Simulation summary

When the reaction Ru(tmm)(CO)3* + O* → Ru(CH2C(CH)CH2)(CO)3* + OH* on Ru(10-11) (tmm: trimethylenemethane) is calculated with r2SCAN+rVV10//rev-vdW-DF2 (remark: the same calculation in rev-vdW-DF2 missed its lab check), the activation energy Ea (reference: reactants adsorbed separately) is 1.40 eV.

We ran optB88-vdW//rev-vdW-DF2 on the elementary step H2(ads) + O(ads) → OH(ads) + H(ads) on Mo(321) (remark: the same calculation in rev-vdW-DF2 missed its lab check) and found that its activation energy Ea (reference: reactants adsorbed separately) is 0.94 eV.